Within HSE06, NaYRuH6 [F-43m] is found to have a calculated band gap of 3.9 eV.
Within SevenNet-l3i5 (machine-learned potential), Sn3PbSi [R3m] is found to have a volume of 34 Å³/atom.
Within PBEsol, Mg2YNi2 [I4/mmm] is found to have an elastic constant C33 of 129.6 GPa, an elastic constant C44 of 16.14 GPa, a Poisson's ratio (Hill average) of 0.367, a longitudinal speed of sound in a polycrystal of 4.776 km/s, a transverse speed of sound in a polycrystal of 2.186 km/s and an elastic Debye temperature of 280.6 K.
Hf3InB [Pm-3m] was studied in LDA (remark: without LO-TO splitting), where its top optical phonon equals 652 cm-1.
Ba2CaSrTaNbO9 [P3m1] was studied in HISS, where its calculated band gap equals 5.4 eV.
Within HSE06, MgZn4S5 [R3m] is found to have an energy of formation of -1.1 eV/atom.
Within BEEF-vdW, IrAg7 [Fm-3m] is found to have a calculated band gap of 0.0 eV.
Within MS1, VPd2Cu [P4/mmm] is found to have an energy of formation of -0.2 eV/atom.
Within PBEsol, TiAg [Pmma] (+2.4% biaxial strain in the (010) plane, other dimensions held) (remark: without LO-TO splitting) is found to have a top optical phonon of 204 cm-1.
SrZnInGa2 [Imm2] was studied in PBEsol, where its bulk modulus equals 54 GPa.
Cs2SCl6 [Fm-3m] was studied in WC, where its lowest optical phonon at the zone centre (negative if imaginary) equals 49.09 cm⁻¹.
Ti3Cu2Zn [P4/mmm] (on the lattice of Sc3Cu2Zn) was studied in AM05, where its density of states within about 0.2 eV of the Fermi level equals 1.222 states/eV per atom, its spin polarisation near the Fermi level equals -23.67 % and its largest spin moment on one atom equals 0.659 μB.
Within WC, NaLaAuAs [F-43m] is found to have an energy of formation of -0.8 eV/atom.
Within LAK, Al2WO6 [P-31m] is found to have an energy of formation of -2.9 eV/atom.
Within PBEsol, Ga3Al2BAs6 [P3m1] (+1.6% biaxial strain in the (0001) plane) (remark: without LO-TO splitting) is found to have a top optical phonon of 615 cm-1.
Within MS2, ZrCuAg2 [I4/mmm] is found to have a volume of 17 Å³/atom.